HfNb2CN2 (No. 44), ε = +2.4% along [010], all other strain components zero by PET-MAD-S 1.6 (machine-learned potential) -> E_strain 10.55 meV atom⁻¹, uniaxial stress σ (positive in tension) 11.93 GPa
NbMoSSe3 (No. 156), +0.5% (0001) biaxial strain by rev-vdW-DF2 -> εzz (z normal to the (0001) plane) -0.214 %
BiTeI (P21/c) by rev-vdW-DF2 -> mean atomic volume 41.0 Å³/atom
CdRh2O4 spinel, using the ZnRh2O4 cell parameters by DFT-PBEsol -> lowest zone-centre optic mode frequency (negative when imaginary) 131.8 1/cm, extraordinary minus ordinary refractive index 0.000
Ga2Al3P2As3 (No. 160) by MACE-MPA-0 (machine-learned potential) -> formation energy -0.47 eV/atom
SnGe3Si2N8 (No. 44) by PET-OMat-S (machine-learned potential) -> Hill-averaged shear modulus GH 159.6 GPa, aggregate Young's modulus Y (VRH) 385.9 GPa, isotropic Poisson ratio (VRH) 0.209, empirically predicted hardness HV 24.10 GPa, speed of sound (longitudinal, polycrystalline) 8.581 km/s, aggregate shear-wave velocity VS 5.204 km/s
manganese mononitride (No. 186), +1% (0001) biaxial strain by DFT-PBEsol -> εzz (z normal to the (0001) plane) -1.095 %
In6N5P (P3m1) by GFN1-xTB (tight binding) -> c44 18.61 GPa, isotropic Poisson ratio (VRH) 0.348, empirically predicted hardness HV 3.607 GPa, speed of sound (longitudinal, polycrystalline) 4.197 km/s, aggregate shear-wave velocity VS 2.026 km/s, Debye temperature from elastic constants 255.1 K